Task: estimate the harmonic transition-state theory on RPBE//rev-vdW-DF2 result for MoO$_{2}$Cl$_{2}$* + H* → MoO$_{2}$Cl* + HCl* on Mo(110) (remark: probably too high; only an estimate, as no saddle converged).
Answer: log₁₀(k$_{1}$/s⁻¹), forward step, per site with θ = 1 for each adsorbed reactant, T = 200 °C -9.6, log₁₀(k$_{1}$/s⁻¹), forward step, per site with θ = 1 for each adsorbed reactant, T = 300 °C -5.3, log₁₀(k$_{1}$/s⁻¹), forward step, per site with θ = 1 for each adsorbed reactant, T = 400 °C -2.3 and log10 of the reverse rate constant in s⁻¹ at 300 °C, per site at unit coverages 8.7

Q: What does harmonic transition-state theory on optB88-vdW//rev-vdW-DF2 give for the reaction SiHN(C(CH3)(NCH(CH3)2))(CH(CH3)2)* → iPr-amd* + SiH* on Co/Si-terminated CoSi(100) (iPr-amd: N,N'-diisopropylacetamidinate) (remark: the same calculation in rev-vdW-DF2 missed its lab check on barriers)?
A: The log10 of the rate constant of the forward reaction in s⁻¹ at 200 °C is 11.5, the log10 of the rate constant of the forward reaction in s⁻¹ at 300 °C is 11.7, the log10 of the rate constant of the forward reaction in s⁻¹ at 400 °C is 11.9 and the log10 of the reverse rate constant in s⁻¹ at 300 °C, per site at unit coverages is 8.6.

Task: estimate the harmonic transition-state theory on rev-vdW-DF2 result for surface decomposition of MoOBr$_{3}$* to MoBr$_{3}$* + O* on the Si termination of tetragonal-phase MoSi$_{2}$(112) (remark: this method missed its lab check on barriers; the saddle has no imaginary mode on a rigid slab; the saddle is mainly another motion than the bond's breaking; further bonds break past the saddle).
Answer: log10 of the rate constant of the forward reaction in s⁻¹ at 200 °C 10.8, log10 of the rate constant of the forward reaction in s⁻¹ at 300 °C 11.1, log10 of the rate constant of the forward reaction in s⁻¹ at 400 °C 11.3 and log10 of the reverse rate constant in s⁻¹ at 300 °C, per site at unit coverages 4.2

Q: What does harmonic transition-state theory on RPBE//rev-vdW-DF2 give for CHCHO* + O* → CHCO* + OH* on Rh(211)?
A: The log₁₀(k$_{1}$/s⁻¹), forward step, per site with θ = 1 for each adsorbed reactant, T = 200 °C is -4.8, the log₁₀(k$_{1}$/s⁻¹), forward step, per site with θ = 1 for each adsorbed reactant, T = 300 °C is -1.7, the log₁₀(k$_{1}$/s⁻¹), forward step, per site with θ = 1 for each adsorbed reactant, T = 400 °C is 0.5 and the log10 of the reverse rate constant in s⁻¹ at 300 °C, per site at unit coverages is -5.7.

Task: estimate the harmonic transition-state theory on optB88-vdW//rev-vdW-DF2 result for the reaction BH2N(C(CH3)(NCH3))(CH3)* → Me-amd* + BH2* on Ru(0001) (Me-amd: N,N'-dimethylacetamidinate) (remark: the same calculation in rev-vdW-DF2 missed its lab check on barriers).
Answer: log10 of the rate constant of the forward reaction in s⁻¹ at 200 °C 5.1, log10 of the rate constant of the forward reaction in s⁻¹ at 300 °C 6.7, log10 of the rate constant of the forward reaction in s⁻¹ at 400 °C 7.8, log10 of the reverse rate constant in s⁻¹ at 300 °C, per site at unit coverages 9.6 and log10 of the reaction probability per gas-surface collision at 300 °C 0.0

Task: estimate the harmonic transition-state theory on rev-vdW-DF2 result for the elementary step CH$_{3}$OH* → CH$_{3}$* + OH* on Al$_{3}$Sc(111) with mixed Al/Sc termination (remark: this method missed its lab check on barriers).
Answer: log10 of the rate constant of the forward reaction in s⁻¹ at 200 °C 2.4, log10 of the rate constant of the forward reaction in s⁻¹ at 300 °C 4.3, log10 of the rate constant of the forward reaction in s⁻¹ at 400 °C 5.6, log10 of the reverse rate constant in s⁻¹ at 300 °C, per site at unit coverages -8.7 and log10 of the reaction probability per gas-surface collision at 300 °C -4.0

Task: estimate the harmonic transition-state theory on r2SCAN+rVV10//rev-vdW-DF2 result for CH$_{3}$C(CH$_{2}$)$_{2}$NH$_{2}$* dissociation to CH$_{3}$C(CH)(CH$_{2}$)NH$_{2}$* and H* on the Mo/N termination of β-Mo$_{2}$N(001) (remark: the same calculation in rev-vdW-DF2 missed its lab check on barriers).
Answer: log10 of the rate constant of the forward reaction in s⁻¹ at 200 °C 6.8, log10 of the rate constant of the forward reaction in s⁻¹ at 300 °C 7.9, log10 of the rate constant of the forward reaction in s⁻¹ at 400 °C 8.6 and log10 of the reverse rate constant in s⁻¹ at 300 °C, per site at unit coverages 7.0

Q: What does harmonic transition-state theory on rev-vdW-DF2 give for CH$_{3}$NCH$_{2}$(a) → CH$_{2}$NCH$_{2}$(a) + H(a) on TiN(100)-N/Ti (remark: this method missed its lab check on barriers)?
A: The log10 of the rate constant of the forward reaction in s⁻¹ at 200 °C is 3.4, the log10 of the rate constant of the forward reaction in s⁻¹ at 300 °C is 4.9, the log10 of the rate constant of the forward reaction in s⁻¹ at 400 °C is 5.9, the log10 of the reverse rate constant in s⁻¹ at 300 °C, per site at unit coverages is 11.4 and the log10 of the reaction probability per gas-surface collision at 300 °C is -3.3.

Task: estimate the harmonic transition-state theory on RPBE//rev-vdW-DF2 result for the reaction Ti(CH3CH(CH2)CH3)Cl3* → TiCl3* + CH3CH(CH2)CH3* on Al-terminated Al3Ti(110).
Answer: log10 of the rate constant of the forward reaction in s⁻¹ at 200 °C 9.2, log10 of the rate constant of the forward reaction in s⁻¹ at 300 °C 10.0, log10 of the rate constant of the forward reaction in s⁻¹ at 400 °C 10.6 and log10 of the reverse rate constant in s⁻¹ at 300 °C, per site at unit coverages 7.8

Q: What does harmonic transition-state theory on optB88-vdW//rev-vdW-DF2 give for the reaction AlCpCl2* → AlCpCl* + Cl* on Al-terminated θ-CuAl2(001) (remark: the same calculation in rev-vdW-DF2 missed its lab check on barriers; the saddle has no imaginary mode on a rigid slab)?
A: The log10 of the rate constant of the forward reaction in s⁻¹ at 200 °C is 6.1, the log10 of the rate constant of the forward reaction in s⁻¹ at 300 °C is 6.8, the log10 of the rate constant of the forward reaction in s⁻¹ at 400 °C is 7.3, the log10 of the reverse rate constant in s⁻¹ at 300 °C, per site at unit coverages is 7.7 and the log10 of the reaction probability per gas-surface collision at 300 °C is 0.0.

Q: What does harmonic transition-state theory on RPBE//rev-vdW-DF2 give for COOH(a) → CO$_{2}$(a) + H(a) on NiSi(111)-Ni/Si?
A: The log10 of the rate constant of the forward reaction in s⁻¹ at 200 °C is 6.5, the log10 of the rate constant of the forward reaction in s⁻¹ at 300 °C is 7.6, the log10 of the rate constant of the forward reaction in s⁻¹ at 400 °C is 8.4 and the log10 of the reverse rate constant in s⁻¹ at 300 °C, per site at unit coverages is 0.8.

Task: estimate the harmonic transition-state theory on RPBE//rev-vdW-DF2 result for the reaction SiClOCH(CH2N(CH3)2)(CH3)* → SiOCH(CH2N(CH3)2)(CH3)* + Cl* on Ni-terminated δ-Ni2Si(100) (axes b < a < c) (remark: the barrier may be far too high, as the path may not begin at the reactant's lowest pose).
Answer: log10 of the rate constant of the forward reaction in s⁻¹ at 200 °C 6.6, log10 of the rate constant of the forward reaction in s⁻¹ at 300 °C 7.6, log10 of the rate constant of the forward reaction in s⁻¹ at 400 °C 8.4 and log10 of the reverse rate constant in s⁻¹ at 300 °C, per site at unit coverages 7.8

Q: What does harmonic transition-state theory on rev-vdW-DF2 give for the reaction SiF3I* → SiF2I* + F* on Si-terminated MnP-type RhSi(011) (axes b < a < c) (remark: this method missed its lab check on barriers; further bonds break past the saddle)?
A: The log10 of the rate constant of the forward reaction in s⁻¹ at 200 °C is 5.4, the log10 of the rate constant of the forward reaction in s⁻¹ at 300 °C is 6.6, the log10 of the rate constant of the forward reaction in s⁻¹ at 400 °C is 7.4, the log10 of the reverse rate constant in s⁻¹ at 300 °C, per site at unit coverages is -4.4 and the log10 of the reaction probability per gas-surface collision at 300 °C is -5.9.

Task: estimate the harmonic transition-state theory on RPBE//rev-vdW-DF2 result for the reaction BH3* + Cl* → BH2* + HCl* on Ir(111) (remark: only an estimate, as no saddle converged).
Answer: log₁₀(k$_{1}$/s⁻¹), forward step, per site with θ = 1 for each adsorbed reactant, T = 200 °C 4.3, log₁₀(k$_{1}$/s⁻¹), forward step, per site with θ = 1 for each adsorbed reactant, T = 300 °C 6.0, log₁₀(k$_{1}$/s⁻¹), forward step, per site with θ = 1 for each adsorbed reactant, T = 400 °C 7.1 and log10 of the reverse rate constant in s⁻¹ at 300 °C, per site at unit coverages 12.5

Q: What does harmonic transition-state theory on r2SCAN+rVV10//rev-vdW-DF2 give for CH$_{3}$CH$_{2}$CHC(a) → CH$_{3}$CHCHC(a) + H(a) on RhAl(110)-Al/Rh (remark: the same calculation in rev-vdW-DF2 missed its lab check on barriers)?
A: The log10 of the rate constant of the forward reaction in s⁻¹ at 200 °C is 5.2, the log10 of the rate constant of the forward reaction in s⁻¹ at 300 °C is 6.4, the log10 of the rate constant of the forward reaction in s⁻¹ at 400 °C is 7.4 and the log10 of the reverse rate constant in s⁻¹ at 300 °C, per site at unit coverages is 6.5.

Task: estimate the harmonic transition-state theory on r2SCAN+rVV10//rev-vdW-DF2 result for NbF* → Nb* + F* on Si-terminated NbSi$_{2}$(10-12) (remark: the same calculation in rev-vdW-DF2 missed its lab check on barriers; the saddle has no imaginary mode on a rigid slab; an earlier saddle may be higher).
Answer: log10 of the rate constant of the forward reaction in s⁻¹ at 200 °C 3.2, log10 of the rate constant of the forward reaction in s⁻¹ at 300 °C 4.7 and log10 of the rate constant of the forward reaction in s⁻¹ at 400 °C 5.8